First-principles data

Ca2Rh6B (Fm-3m), (111) slab, 14.0-Å-thick slab by DFT-PBEsol -> vacuum work function 4.0 eV
Sb2TeSe4 (C2/m) by SevenNet-l3i5+D3(BJ) (machine-learned potential) (remark: doubtful: the cell and its end members may not have kept one structure) -> formation energy referenced to the C2/m phases of Sb2Te5 and Sb2Se5 -53.95 meV atom⁻¹
LaRu2SiAs (I4mm), V_{Ru}^0, supercell of 25 atoms by r2SCAN+SOC -> electronic density of states near the Fermi level (within about 0.4 eV) 0.469 states/eV per atom
Hf2V3Mo2 (C2/m) by hybrid DFT (HSE06) -> calculated bandgap energy 0.0 eV
ordered Sr0.5Ca0.5SO4 (P-3m1), F_{O} (1-fold site), 1 out of 24 by AM05 (remark: doubtful: it includes the strain energy of another functional's geometry) -> substitution energy E_sub 1.2 eV
AgAl (P2_1/m), O_{i}^0, 32-atom simulation cell, Ag-rich chemical potentials by DFT-PBEsol -> ΔEf -2.8 eV
MgBi2O4 (C2/m), (010) slab, 8.4-Å-thick slab by hybrid DFT (HSE06) -> valence band maximum below the vacuum level 5.8 eV
B19 TiAu (Pmma) by DFT-PBEsol -> longitudinal sound speed in the polycrystalline material 4.227 km/s, transverse wave speed cT in a polycrystalline solid 2.079 km/s, ΘD (elastic) 274.4 K
Rb2PdCl3I (Amm2) by hybrid DFT (HSE06) -> G_VRH 6.08 GPa, Hill Young's modulus EH 15.26 GPa, Hill-averaged Poisson ratio 0.256, longitudinal sound speed in the polycrystalline material 2.356 km/s, transverse wave speed cT in a polycrystalline solid 1.350 km/s, ΘD (elastic) 134.8 K
SrScSb (P4/nmm), (100) surface, 9.0 Å film by hybrid DFT (HSE06) (remark: doubtful: it includes the strain energy of another functional's geometry) -> surface formation energy 0.8 J m⁻²
InGaS2 (I4/mcm), Cd substituting for Ga, 1 in 8 by PET-OMat-S (machine-learned potential) -> substitution energy E_sub 0.8 eV
Ca2Ag (I4/mmm), (100) slab, 3.7-Å-thick slab by hybrid DFT (HSE06) (remark: doubtful: it includes the strain energy of another functional's geometry) -> surface formation energy 0.7 J m⁻²